First-principles data

HSE06 ΔSCF on r2SCAN+rVV10 geometries gives a Zr atom (in C8H26N4Zr; bonded to 4 N, and to 2 O of the surface) of reacted Zr(NMe2)4 (turned into C8H26N4Zr (with H2 from the slab, on O)) on α-cristobalite SiO2(101) with 4.9 single silanols per nm² (coverage 0.61 per nm²) (remark: not checked against measurements; other products may be lower; less sure for a transition metal in a compound) a core-level Zr 3d5/2 binding-energy shift (relative to Zr bonded to 4 N in gaseous Zr(NMe2)4) of 1.76 eV. RPBE//rev-vdW-DF2 gives the elementary step CH3OH* → CH2OH* + H* on the Si-terminated (011) surface of MnP-type RhSi (axes b < a < c) an activation energy from the adsorbed reactant of 1.62 eV and an apparent activation barrier, referenced to the gas-phase reactant of 1.30 eV. harmonic transition-state theory on rev-vdW-DF2 predicts that *Ti(C2H5)F3 → *TiF3 + *C2H5 on the Al-terminated (110) facet of Al3Ti (remark: this method missed its lab check on barriers) has a 200 °C forward rate constant, log10(k/s⁻¹) of 3.9, a 300 °C forward rate constant, log10(k/s⁻¹) of 5.7, a 400 °C forward rate constant, log10(k/s⁻¹) of 6.9 and a log10 of the reverse rate constant in s⁻¹ at 300 °C, per site at unit coverages of 9.7. r2SCAN on r2SCAN+rVV10 geometries predicts that the adsorbed product of the step NMe2* → NMe* + CH3* (earlier: NMe2 is adsorbed alone) on bare Ru(0001) (coverage 0.99 per nm²) (remark: the product may have lower forms) has a post-adsorption work function φ of 4.29 eV. PBEsol on HSE06 geometries gives the model's 7 Al atoms bonded to six O in the amorphous Al2O3 in a stack of Al2O3 on gallium-terminated (001) GaAs (remark: atoms' shifts narrowly missed their lab check; one small model of the interface; the frozen core made Al's shifts 12% off in test molecules) an avg. initial-state Al 2p CLS vs. mean BE in the a-Al2O3 interior of -0.05 eV, a minimum initial-state ΔBE(Al 2p) vs. mean line in the a-Al2O3 interior of -0.67 eV and a maximum initial-state Al 2p binding energy minus the corresponding average inside the amorphous Al2O3 of 0.50 eV. BEEF-vdW on rescaled rev-vdW-DF2 geometries predicts that near-surface diffusion of H away from the bulk in Al/Sc-terminated Al3Sc(111) (the most weakly bound atom of an adsorbed layer of 10.3 H atoms/nm² (9 per cell), with the others left on the surface, from its most stable site 2.15 to 4.3 Å deep to that up to 2.15 Å deep) (remark: not checked against measurements) has an overall energy barrier without zero-point correction of 0.05 eV. r2SCAN meta-GGA gives a Zn atom (neighbours O at 1.90, 1.91, 1.97 and 1.98 Å; nearest metal Zn at 2.91 Å) in a-InGaZnO4 at a low density of 4.75 g/cm³ (defect-free, quenched sample 4) (remark: not checked against measurements; a learned potential made the glass) a Zn 1s binding energy shift in the initial-state approximation, relative to the Zn mean in the pristine film of -0.61 eV. r2SCAN meta-GGA predicts that the a-type threading dislocation in hexagonal indium nitride in P63mc (Burgers vector 1/3⟨11-20⟩, line along [0001], glide plane (1-100), core structure: 5/7 ring, dipole array with cores 19 Å apart) (remark: not checked against measurements; the cell has little or no gap, so it may not be converged) has a minimum In-N bond length in the core of 2.10 Å, a maximum In–N bond length at the dislocation core of 2.32 Å, a homonuclear In-In bond length at the core of 2.57 Å and a homonuclear N-N bond length at the core of 1.52 Å. r2SCAN meta-GGA gives an unsupported (101) film with a thickness of 0.59 nm, made of tetragonal molybdenum disilicide in I4/mmm (6 atomic layers, both faces Si-terminated and cut 0.99 Å above the next Mo layer, with 7.4 O atoms/nm² adsorbed in an ordered layer on the top face, 300 K, current along [010]) (remark: not checked against measurements) a Sharvin conductance per unit width with E_F shifted by -0.2 eV of 4.81 G₀/nm, a Sharvin conductance per unit width with E_F shifted by -0.1 eV of 6.14 G₀/nm, a Sharvin conductance per unit width with E_F shifted by +0.1 eV of 4.16 G₀/nm and a Sharvin conductance per unit width with E_F shifted by +0.2 eV of 3.42 G₀/nm. transition-state theory on rev-vdW-DF2//r2SCAN+rVV10 predicts that MoOCl4 adsorbed on a full inhibitor layer of aniline (bound by aniline → C6H6N* + ½ H2; 4.5 per nm²), less one molecule per cell, on clean TiN (100) facet (1.78 nm² cell) (remark: not checked against measurements; with estimated vibrations) has an activation energy for molecular desorption from the Arrhenius equation at 400 °C of 3.50 eV, a base-10 logarithm of the rate constant for desorption of the intact molecule in s⁻¹ at 250 °C of -14.8, a base-10 logarithm of the rate constant for desorption of the intact molecule in s⁻¹ at 400 °C of -7.3 and a base-10 logarithm of the rate constant for desorption of the intact molecule in s⁻¹ at 550 °C of -2.5. PBEsol on r2SCAN+rVV10 geometries predicts that perovskite (SrTiO3)_4 containing 1 Sr-site La and 1 Ti-site Al (lowest arrangement found, (001) film clamped to the lattice of SrVO3, space group P2, pseudocubic axes a ≤ b) (remark: not checked against measurements; for one orientation of the dopants) has an a-axis Born effective charge averaged over the Ti atoms of 6.39 e, a mean Ti BEC along b of 6.69 e, a mean titanium Born dynamical charge along c of 6.28 e, an a-axis Born effective charge averaged over the Al atoms of 3.92 e, a mean Al BEC along b of 3.84 e and a mean aluminum Born dynamical charge along c of 3.96 e. r2SCAN-D4/SMD//B3LYP-D4 gives the aqueous cleavage of the Si-O bond of Si(OCH3)2(CH=CH2)-OCH3 by OH⁻ (3 further explicit waters, etchant at 1 mol/L, associative path) (remark: this method missed its lab check) a relative Gibbs energy of the pre-reactive complex (25 °C, separated reactants as zero) of 31.2 kJ/mol, a first transition-state free energy referenced to the reactants at infinite separation (silicon–oxygen bond formation, 25 °C) of 65.6 kJ/mol, a G_rel of the intermediate (adduct, 25 °C, separated reactants as reference) of 20.5 kJ/mol, a Gibbs free energy of TS2 (Si–O bond cleavage with H transfer) relative to the separated reactants at 25 °C of 36.7 kJ/mol and a free energy of the product complex with respect to the isolated reactants at 25 °C of -18.8 kJ/mol. PBEsol (partly with r2SCAN force constants) + T-matrix and Boltzmann transport predicts that the Mo_Ga defect in gallium phosphide (charge +1, 2 unpaired electrons, no free-carrier scattering, 1e20 defects/cm³) (remark: the same calculation in r2SCAN missed its lab check on dopants that give free carriers; the defect's scattering is probably a little low; leaves out scattering by the defect's spin or reorientation; from a small supercell, whose images affect the defect strongly) has a lattice thermal conductivity κ_L at room temperature for a boundary mean free path of 20 nm of 6.61 W m⁻¹ K⁻¹, a lattice thermal conductivity κ_L at room temperature for a boundary mean free path of 100 nm of 14.9 W m⁻¹ K⁻¹ and a lattice thermal conductivity κ_L at room temperature for a boundary mean free path of 1000 nm of 32.1 W m⁻¹ K⁻¹. PBE0-D3(BJ)//ωB97X-D3(BJ) predicts that the gas-phase dissociative ionization e⁻ + GeCl4(py) → GeCl3(py) + Cl⁺ + 2 e⁻ (py: pyridine) (remark: not checked against measurements) has a reaction threshold energy from thermochemistry at 0 K of 16.21 eV. HSE06-D3(BJ)//r2SCAN+rVV10 predicts that the reaction MoCl5 → MoCl4* + Cl* at a full inhibitor layer of hexanethiol (bound by HexSH + OH* → C6H13S* + H2O; 4.5 per nm²), less one molecule per cell, on amorphous Al2O3 with 7.2 OH/nm² (1.11 nm² cell) (remark: not checked against measurements; in the adsorbed product the ligand only bridges to the surface; its electronic state is in doubt; one patch of a glass that a learned potential made; the slab has a lower form) has a reaction energy from the separated reactants to the adsorbed products of -0.46 eV. r2SCAN-D4//ωB97X-D3(BJ) gives gaseous Zr(OEt) (name: ethoxozirconium) (remark: not checked against measurements) an ionization energy without geometry relaxation of 5.71 eV, an IE_ad of 5.67 eV, a vertical electron affinity of 0.40 eV, an AEA of 0.51 eV and a VDE of the anion of 0.60 eV. rev-vdW-DF2 gives CCHCHCCHCHCHCO on the (211) surface of rhodium a Bader charge on the adsorbate (net) of -1.04 e, a Δφ on adsorption at 1.07 nm² per adsorbate of -0.55 eV and a top harmonic vibrational frequency of the adsorbed species of 3053 cm^-1. transition-state theory on optB88-vdW//r2SCAN+rVV10 gives tetrakis(dimethylamido)hafnium adsorbed on a full inhibitor layer of hexafluoroacetylacetone (enol) (bound by Hhfac + NH2* → C5HO2F6* + NH3; 1.7 per nm²), less one molecule per cell, on amorphous Si3N4 with 4.3×10¹⁴ cm⁻² NH2 and 4.3×10¹⁴ cm⁻² NH (1.16 nm² cell, gas at 10 Pa) (remark: not checked against measurements; one patch of a glass that a learned potential made; the slab has a lower form; with estimated vibrations) a common logarithm of the fraction of sites occupied by the intact molecule at equilibrium at 250 °C, disregarding reactions of -3.4. B3LYP-D4/C-PCM with no outer waters predicts that [Al(NO2)(H2O)5]²⁺(aq) (octahedral, singlet, ligand bound by 1 O; ligand, in any protonation state: nitrite) has a d(O–H) of the most positively charged hydrogen of 0.973 Å, a zero-point energy of 361.2 kJ/mol and a CN of Al of 6. r2SCAN + Boltzmann transport with a constant mean free path predicts that Y2ReC2 in Pnma (r2SCAN structure, axes b < a < c) (remark: not checked against measurements) has a transverse orbital magnetoresistance Δρ/ρ at Bλ = 100 T nm (averaged over three axes) of 2.0 %, a transverse orbital magnetoresistance Δρ/ρ at Bλ = 1000 T nm (averaged over three axes) of 42 %, an ordinary (orbital) longitudinal magnetoresistance averaged over three axes at a field–mean-free-path product of 100 T nm of 0.94 % and an ordinary (orbital) longitudinal magnetoresistance averaged over three axes at a field–mean-free-path product of 1000 T nm of 19 %. PBE0-D3(BJ)/SMD//B3LYP-D4 predicts that Si-Si scission by NH3(aq) (Si model cluster: SiH(SiH3)2-SiH3) (3 further explicit waters, etchant at 1 mol/L, direct path with no adduct) (remark: this method missed its lab check) has a relative Gibbs energy of the pre-reactive complex (25 °C, separated reactants as zero) of 29.4 kJ/mol, a Gibbs energy of the transition state relative to the separated reactants (Si-N forms, Si-Si breaks and H transfer, 25 °C) of 147.6 kJ/mol and a free energy of the product complex with respect to the isolated reactants at 25 °C of 29.5 kJ/mol. DFT (PBEsol) gives cubic Mg3Ni2Ga in Fd-3m (r2SCAN structure) a ballistic conductance per unit area across the (001) plane of 0.478 ×10¹⁵ S/m², a ballistic conductance per unit area across the (110) plane of 0.500 ×10¹⁵ S/m² and a ballistic conductance per unit area across the (111) plane of 0.475 ×10¹⁵ S/m². harmonic transition-state theory on r2SCAN+rVV10//rev-vdW-DF2 predicts that the surface reaction HI(ads) → H(ads) + I(ads) on Al/Ir-terminated IrAl(110) (remark: the same calculation in rev-vdW-DF2 missed its lab check on barriers; the saddle is mainly another motion than the bond's breaking) has a 200 °C forward rate constant, log10(k/s⁻¹) of 12.2, a 300 °C forward rate constant, log10(k/s⁻¹) of 12.2, a 400 °C forward rate constant, log10(k/s⁻¹) of 12.2, a log10 of the reverse rate constant in s⁻¹ at 300 °C, per site at unit coverages of -5.0 and a reactive sticking coefficient at 300 °C (log10) of 0.0. r2SCAN meta-GGA predicts that a Zn atom (bonded to 4 O; 3.24 Å from the defect) at interstitial H (charge -1; as H on metal; nearest metals In at 1.9 Å, In at 1.9 Å, In at 3.1 Å, Zn at 3.1 Å and Zn at 3.2 Å) in amorphous indium-zinc oxide (1:2 In:Zn) (remark: not checked against measurements; a learned potential made the glass; usually not the lowest form at this charge; without the cell's charged background, about 0.2 eV higher per unit of positive charge; with the core hole its sign may differ) has a Zn 1s binding energy shift in the initial-state approximation, relative to the Zn mean in the pristine film of 0.02 eV and an initial-state Zn 1s core-level shift (CLS) from the same atom's binding energy in the pristine structure of -0.11 eV.